compound & system & functional & remark & thermodynamically stable charge state over the entire 4H-SiC band gap [e] \\
\hline
C_Si near the SiO₂/4H-SiC polar-face interfaces (model 3) & 5.1 Å into amorphous SiO₂ from interface 1 (Si face, (0001), of 4H-SiC), site bonded to 4 O & r2SCAN meta-GGA & one site in one model; shallow levels aren't counted & 0.00 \\